DLPNO-CCSD(T)/CBS//B3LYP-D4 plus ωB97M-V/SMD solvation gives the aqueous cleavage of the Si-Si bond of Si(OH)3-SiH3 (a cluster model of silicon) by water (4 further explicit waters, in pure water, associative path) (remark: this method missed its lab check) an overall free-energy barrier ΔG‡ (25 °C, largest climb from the reactants or any earlier minimum) of 106.3 kJ/mol and a per-bond log10 TST rate (rate in s⁻¹) in water alone at T = 25 °C of -5.8.